Calculated properties

The reaction O-WF5* + iPrOH → O-WF4(OiPr)* + HF (co-reactant's ligand exchange; following O-H* + WF6 → O-WF5* + HF; the grafted W is bonded to one O of the surface) on α-cristobalite SiO2(101) with 4.9 single silanols per nm² (1.63 nm² cell) was studied in transition-state theory on rev-vdW-DF2//r2SCAN+rVV10 (remark: r2SCAN+rVV10 missed its lab check on barriers), where its lg(r/s⁻¹) per vacant site for reaction from the gas phase at 100 °C and 1 Torr equals -1.0, its lg(r/s⁻¹) per vacant site for reaction from the gas phase at 200 °C and 1 Torr equals -0.8, its lg(r/s⁻¹) per vacant site for reaction from the gas phase at 300 °C and 1 Torr equals -0.6, its lg(r/s⁻¹) per vacant site for reaction from the gas phase at 400 °C and 1 Torr equals -0.4, its log10 of the rate constant (s⁻¹) for reaction from the adsorbed state at 100 °C equals -0.2 and its log10 of the rate constant (s⁻¹) for reaction from the adsorbed state at 200 °C equals 2.4.
Within transition-state theory on HSE06-D3(BJ)//r2SCAN+rVV10, the etch step (*Si)2(*SiH)Si• + Cl2(g) → (*Si)2(*SiH)SiCl + Cl(g) (the dangling bond taking Cl from Cl2) on Si(100)(2×1) with two H atoms per dimer (one on each Si) (simulation cell of 1.18 nm²) (remark: this method missed its lab check on barriers; its electronic state is in doubt; semilocal DFT tends to lower or remove radicals' barriers; without the halogen atom's spin-orbit coupling) is found to have a log10 of the rate of passage through the TS in s⁻¹ per free site from the gas-phase reactant at 1 Torr and 25 °C of 3.3, a log10 of the rate of passage through the TS in s⁻¹ per free site from the gas-phase reactant at 1 Torr and 250 °C of 3.0 and a log10 of the rate of passage through the TS in s⁻¹ per free site from the gas-phase reactant at 1 Torr and 600 °C of 3.0.
Within transition-state theory on RPBE//r2SCAN+rVV10, the reaction Si3H8(g) → Si3H7* + H* (dissociative adsorption) at neighbouring atoms of two dimers in one row (bare Ge and bare Ge) on adsorbate-free Ge(001)-(2×1) (A = 2.56 nm² per surface cell) (remark: r2SCAN+rVV10 missed its lab check on barriers) is found to have a log rate (base 10, s⁻¹ per free site) with the gas at 1 Torr as the initial state, at 300 °C of -7.3, a log rate (base 10, s⁻¹ per free site) with the gas at 1 Torr as the initial state, at 400 °C of -6.3 and a log rate (base 10, s⁻¹ per free site) with the gas at 1 Torr as the initial state, at 500 °C of -5.5.
Within transition-state theory on HSE06-D3(BJ)//r2SCAN+rVV10, the reaction N-H* + Si2H6 → N-SiH2(SiH3)* + H2 (first ligand exchange) on (0001) face of β-Si3N4 bearing 6.0 NH2 and 6.0 NH per 100 Å² (in-plane supercell area of 1.50 nm²) (remark: r2SCAN+rVV10 missed its lab check on barriers) is found to have a lg(r/s⁻¹) per vacant site for reaction from the gas phase at 100 °C and 1 Torr of -10.5, a lg(r/s⁻¹) per vacant site for reaction from the gas phase at 200 °C and 1 Torr of -8.0, a lg(r/s⁻¹) per vacant site for reaction from the gas phase at 300 °C and 1 Torr of -6.4, a lg(r/s⁻¹) per vacant site for reaction from the gas phase at 400 °C and 1 Torr of -5.2, a log10 of the rate constant (s⁻¹) for reaction from the adsorbed state at 100 °C of -5.1 and a log10 of the rate constant (s⁻¹) for reaction from the adsorbed state at 200 °C of -1.5.